With DFT-r2SCAN, we obtain for Li$_{3}$LaAs$_{2}$ in P$\bar{3}$m1 a strong-absorption edge at α = 10 × 10⁴ cm⁻¹ of 1.475 eV, a reflectance at 589 nm of 36.15 %, a real refractive index (589 nm) of 3.671, an extinction coefficient k at 589 nm of 1.086, a real refractive index (193 nm) of 1.544 and an extinction coefficient k at 193 nm of 2.262.
Calculations on Y$_{5}$LiIn$_{4}$ in P4/mmm (+1.6% axial strain in the [100] direction) with DFT-r2SCAN yield an electronic DOS in a window of about ±0.2 eV centered on the Fermi energy of 0.695 states/eV per atom, a strain energy per atom of -0.199 meV/atom and a uniaxial stress (tension positive) of -0.132 GPa.